r²SCAN run on hexagonal AlYCO in P63mc (remark: signs depend on the cell's orientation) finished: piezoelectric coefficient d15 = -1.6 pC/N, piezoelectric coefficient d31 = -3.9 pC/N, piezoelectric coefficient d33 = 9.8 pC/N